A surface Hf atom (bonded to 6 O, and to O of the adsorbate; 1.6 Å below the adsorbate-free surface's top heavy atom) beside reacted W(CO)6 (turned into C6H2NO6W (with NH2 from the slab, on Hf)) on amine-functionalized monoclinic HfO2(001) bearing 3.8 bridging NH2 and 3.8 bridging OH groups per square nanometer (0.95 nm⁻² coverage) was studied in r2SCAN on r2SCAN+rVV10 geometries (remark: the surface is metastable, as it has a lower form; other products may be lower), where its ground-state QTAIM charge of Hf equals 2.65 e and its Q_Bader of Hf (final state, incl. core-hole charge) equals 2.79 e.
A Hf atom (in C9H24HfN3; bonded to 3 N, and to O of the surface) of the adsorbed product of the step O-H* + Hf(NEtMe)4 → O-Hf(NEtMe)3* + HNEtMe on (0001) face of alpha-phase Al2O3, hydroxylated to 5.1 terminally bound and 5.1 bridge-bonded OH per nm² (0.73 nm⁻² coverage) was studied in r2SCAN on r2SCAN+rVV10 geometries (remark: the product may have lower forms), where its ground-state QTAIM charge of Hf equals 2.37 e, its Q_Bader of Hf (final state, incl. core-hole charge) equals 2.40 e and its ΔN_Bader of the adsorbate (core-hole state minus ground state, overestimates charge transfer) equals 0.19.
Within DFT (r2SCAN), Hf diffusion via vacancies in Al2Au [Fm-3m] (substitutional on the Al site, paired with V_Al) is found to have a net atomic charge of Hf from Bader analysis, lowest-energy state of 1.73 e, a magnetic moment of Hf in the lowest-energy state of 0 μB, a relaxation volume in the lowest-energy state of 4.1 Å³, a closest Hf-Au contact in the lowest-energy structure of 2.64 Å and a closest Hf-Al contact in the lowest-energy structure of 3.02 Å.
Within r2SCAN on r2SCAN+rVV10 geometries, a Hf atom (bonded to 4 Br, and to 3 N of the surface) of intact adsorbed HfBr4 on NH/TiN(111) (1 ML, bulk-continuation N sites) (1.08 nm⁻² coverage) (remark: an idealized termination) is found to have a ground-state QTAIM charge of Hf of 2.33 e, a Q_Bader of Hf (final state, incl. core-hole charge) of 2.16 e and a ΔN_Bader of the adsorbate (core-hole state minus ground state, overestimates charge transfer) of 0.85.